Computed values

According to DFT-LDA, germanium on the gallium site (GeGa) (next to 1 Au and 2 Ga) in Sc3Au2Ga4 (space group C2/m, #12) (1 in 16) has a density of states N(E) averaged over approximately EF ± 0.4 eV of 0.487 states/eV per atom.

At the TASK level, phosphorus on the germanium site (PGe) (site 2 of 5) in Ge7C (space group Pmm2, #25) (14.3% P) shows a density of states N(E) averaged over approximately EF ± 0.4 eV of 0.171 states/eV per atom.

At the vdW-DF-cx level, rhenium on the manganese site (ReMn) in MnPdCu4 (space group F-43m, #216) (1 in 4) shows a density of states N(E) averaged over approximately EF ± 0.4 eV of 0.497 states/eV per atom, a near-EF spin polarization of -15.91 %, a net μ_spin per cell of 12.98 μB and a largest on-site spin moment of 4.026 μB.

According to DFT (PBEsol), a neutral indium vacancy defect (VIn) (next to 1 Au, 3 Pd and 6 Sn) in PdAu3In3Sn3 (space group P3m1, #156) (30-atom cell) (remark: doubtful) has a density of states N(E) averaged over approximately EF ± 0.4 eV of 0.381 states/eV per atom.

At the DFT (r2SCAN) level, a neutral palladium vacancy defect (VPd) (12-fold site) in CaLaPd5As2 (space group P4/mmm, #123) (36-atom cell) shows a density of states N(E) averaged over approximately EF ± 0.4 eV of 0.373 states/eV per atom.

According to mBEEF, a neutral vanadium antisite on the aluminum site in Zr2V3Al (space group R-3m, #166) (24-atom cell) has a density of states N(E) averaged over approximately EF ± 0.4 eV of 1.404 states/eV per atom.

At the HSE12s level, a neutral arsenic vacancy defect (VAs) in CsCuAs (space group C2/m, #12) (36-atom cell) shows a density of states N(E) averaged over approximately EF ± 0.4 eV of 0.314 states/eV per atom.

At the DFT (r2SCAN) level, a neutral vanadium vacancy defect (Va_V) (site 1 of 2) in V3W5 (space group P4/mmm, #123) (32-atom cell) shows a density of states N(E) averaged over approximately EF ± 0.4 eV of 0.676 states/eV per atom.

According to DFT (r2SCAN), gallium on the tungsten site (GaW) in a sheet of WSeTe (25% Ga) has a density of states N(E) averaged over approximately EF ± 0.4 eV of 0.341 states/eV per atom.

According to TASK, a neutral C interstitial in TiHf4NbC6 (space group P3m1) (48-atom cell) has a density of states N(E) averaged over approximately EF ± 0.4 eV of 0.179 states/eV per atom.

At the r2SCAN+rVV10+SOC level, a neutral strontium vacancy defect (VSr) in Sr2Au3ZnGa4 (space group P-4m2, #115) (40-atom cell) shows a density of states N(E) averaged over approximately EF ± 0.4 eV of 0.441 states/eV per atom.

According to r2SCAN+D3(BJ), the neutral boron interstitial (B_i) in ScGe3 (space group Cmcm, #63) (32-atom cell) has a density of states N(E) averaged over approximately EF ± 0.4 eV of 0.268 states/eV per atom.

At the DFT (r2SCAN) level, Ti10Si7 (space group P-31m, #162) shows a density of states N(E) averaged over approximately EF ± 0.4 eV of 0.672 states/eV per atom.

At the DFT (r2SCAN) level, Fe6Co (space group I4/mmm, #139) shows a density of states N(E) averaged over approximately EF ± 0.4 eV of 0.562 states/eV per atom, a near-EF spin polarization of -52.63 % and a largest on-site spin moment of 2.896 μB.

At the DFT (PBEsol) level, Ta2Mo (space group C2/m, #12) shows a density of states N(E) averaged over approximately EF ± 0.4 eV of 0.861 states/eV per atom.

At the hybrid DFT (HSE06) level, Ir2Si (space group Pnma, #62) shows a density of states N(E) averaged over approximately EF ± 0.4 eV of 0.336 states/eV per atom.

According to DFT (PBEsol), MoCrPt14 (space group P4/mmm, #123) has a density of states N(E) averaged over approximately EF ± 0.4 eV of 1.104 states/eV per atom, a near-EF spin polarization of 15.37 % and a largest on-site spin moment of 2.495 μB.

At the hybrid DFT (HSE06) level, a neutral nitrogen vacancy defect (VN) (site 3 of 5) in Ga6N5Sb (space group Pm, #6) (24-atom cell) shows a density of states N(E) averaged over approximately EF ± 0.4 eV of 0.128 states/eV per atom.

According to vdW-DF-C09, Ti substituting for Hf (16-fold site) in HfCr3 (space group C2/m) (1 in 9) has a density of states N(E) averaged over approximately EF ± 0.4 eV of 0.812 states/eV per atom.

According to r2SCAN+rVV10, silver on the platinum site (AgPt) (4-fold site) in Sr2RuPt3Ge4 (space group P-4m2, #115) (1 in 9) has a density of states N(E) averaged over approximately EF ± 0.4 eV of 0.424 states/eV per atom.

At the WC level, iron on the cobalt site (FeCo) in Ru2CoAl3 (space group I4/mmm, #139) (25% Fe) (remark: doubtful) shows a density of states N(E) averaged over approximately EF ± 0.4 eV of 0.637 states/eV per atom.

At the r2SCAN+rVV10 level, gallium on the cobalt site (GaCo) in RhCoAl2 (space group Fm-3m, #225) (1 in 8) shows a density of states N(E) averaged over approximately EF ± 0.4 eV of 0.454 states/eV per atom.

According to DFT (r2SCAN), TiW7 (space group Im-3m, #229) has a density of states N(E) averaged over approximately EF ± 0.4 eV of 0.430 states/eV per atom.

According to DFT (PBEsol), a neutral rhodium antisite on the gold site (RhAu) in NbRhAu (space group I4mm, #107) (27-atom cell) has a density of states N(E) averaged over approximately EF ± 0.4 eV of 0.609 states/eV per atom.

At the DFT-LDA level, arsenic on the nitrogen site (AsN) (site 3 of 4) in In5GaN4Sb2 (space group Cm, #8) (12.5% As) shows a density of states N(E) averaged over approximately EF ± 0.4 eV of 0.172 states/eV per atom.

At the N12 level, gold on the platinum site (AuPt) (site 1 of 5) in NbPt12Zn3 (space group P4/mmm, #123) (1 in 24) shows a density of states N(E) averaged over approximately EF ± 0.4 eV of 0.671 states/eV per atom.

According to DFT (r2SCAN), Ru3Co4Rh (space group Pmm2, #25) has a density of states N(E) averaged over approximately EF ± 0.4 eV of 1.041 states/eV per atom, a near-EF spin polarization of -17.40 %, a largest on-site spin moment of 1.960 μB and a Ru3Rh5–Ru3Co5 mixing energy (Pmm2 endmembers as reference) of 11.95 meV per atom.

According to optPBE-vdW, Ta5W6Mo (space group Immm, #71) has a density of states N(E) averaged over approximately EF ± 0.4 eV of 0.601 states/eV per atom.

At the DFT (PBEsol) level, gold on the rhodium site (AuRh) in Mg2RhSn (space group P63/mmc, #194) (1 in 8) shows a density of states N(E) averaged over approximately EF ± 0.4 eV of 0.313 states/eV per atom.

According to DFT-LDA, ordered Hf4.5Ti0.5In (space group P4/mmm, #123) has a density of states N(E) averaged over approximately EF ± 0.4 eV of 1.104 states/eV per atom.

According to DFT (r2SCAN), a neutral molybdenum vacancy defect (VMo) in TaW2Mo (space group F-43m, #216) (32-atom cell) has a density of states N(E) averaged over approximately EF ± 0.4 eV of 0.539 states/eV per atom.

At the hybrid DFT (HSE06) level, HfNb17C15 (space group Cm, #8) shows a density of states N(E) averaged over approximately EF ± 0.4 eV of 0.275 states/eV per atom.